DFT results

Formula  Symmetry  Case  Method  Result
Mn₃YGe₂  No. 194  -  r2SCAN  mean atomic volume 17.7 Å3/atom
Al₃NiEr₃Ge₂  No. 189  -  r2SCAN  Al quadrupolar coupling constant CQ (absolute value) 5.99 MHz; highest ν_NQR(Al) 1.78 MHz; Vzz at the Ge nucleus -9.77 ×10²¹ V/m²; Ge-site field-gradient asymmetry parameter 0.00; Ge quadrupolar coupling constant CQ (absolute value) 46.3 MHz; highest ν_NQR(Ge) 7.72 MHz
InScBi₂O₆  No. 146  -  r²SCAN shifted to the HSE06 gap with spin–orbit coupling  direct absorption edge (α = 1 μm⁻¹) 3.97 eV; theoretical absorption onset energy minus bandgap 0.21 eV; direct absorption edge (α = 10 μm⁻¹) 4.01 eV; absorption coefficient at 589 nm from direct transitions 0.00 per μm; ideal solar cell efficiency for a 0.5 μm thick absorber with direct absorption only 0.0 %
Zn₄LaSr  No. 47  -  r2SCAN  L* value 83; CIELAB a* 1; CIELAB b* 3; colour coordinate C* (CIELAB) 3
NiSr₄Sb₃O₁₂  No. 229  -  r²SCAN+U  local magnetic moment on Ni 1.68 μ_B
Np₂BiRb₃Te₆  No. 12  -  r²SCAN+rVV10  m*_DOS (electrons) 6.1 m_e; CB effective density of states at 300 K 3.8e+20 per cm³; separation between the lowest conduction band and the next one of the same spin 0.00 eV; effective mass of holes 11 m_e; valence-band density-of-states effective mass 7.2 m_e; valence-band effective DOS at 300 K 4.8e+20 per cm³
Nb₂HfTe₄Se₂  No. 156  -  r²SCAN+rVV10  Bader volume averaged over Hf sites 13.8 Å³; Bader volume averaged over Nb sites 15.9 Å³; Bader volume averaged over Te sites 34.6 Å³; Bader volume averaged over Se sites 32.8 Å³
In₂ZnO₄  No. 62  -  r²SCAN with spin–orbit coupling  spin splitting ΔEVB 0.00 meV; spin-splitting parameter α of the valence band 0.00 eV Å; conduction-band spin splitting 0.00 meV; spin-splitting coefficient αCB 0.00 eV Å
Sb₃Se₄  No. 12  -  r²SCAN+rVV10  elastic constant C11 48.3 GPa; elastic constant C12 27.6 GPa; elastic constant C13 34.3 GPa; elastic constant C22 68.4 GPa; elastic constant C23 23.7 GPa; elastic constant C33 45.9 GPa
Cd₂SrSb₂  No. 164  -  r²SCAN+rVV10  valence-band separation Ev1 − Ev2 0.00 eV
Sn₂RhCoLa  No. 129  119Sn Mössbauer spectrum  r2SCAN  average isomer shift relative to CaSnO₃ or SnO₂ 1.73 mm/s
AlPdIrMg  No. 216  -  r2SCAN  reflectance at 450 nm 46 %; reflectance at 550 nm 56 %; reflectance at 633 nm 64 %; reflectance at 650 nm 65 %
UKCsF₆  No. 149  -  r²SCAN+U shifted to the HSE06 gap  n⊥c (λ = 589 nm) 1.42; refractive index along the c axis at 589 nm 1.40
TlFr₅Br₆  No. 12  -  r²SCAN+rVV10  Vzz at the Tl nucleus 1.08 ×10²¹ V/m²; Tl-site field-gradient asymmetry parameter 0.18
Nb₂FeMg₂O₈  No. 15  -  r²SCAN+U shifted to the HSE06 gap  theoretical absorption onset energy minus bandgap 0.27 eV; direct absorption edge (α = 10 μm⁻¹) 4.14 eV; absorption coefficient at 589 nm from direct transitions 0.00 per μm; ideal solar cell efficiency for a 0.5 μm thick absorber with direct absorption only 4.9 %
CuPt₃Ba₂Si₄  No. 115  -  r2SCAN  Vzz at the Ba nucleus 2.78 ×10²¹ V/m²; Ba-site field-gradient asymmetry parameter 0.42; Ba quadrupolar coupling constant CQ (absolute value) 15.9 MHz; highest ν_NQR(Ba) 8.17 MHz; Vzz at the Cu nucleus 1.07 ×10²¹ V/m²; Cu-site field-gradient asymmetry parameter 0.00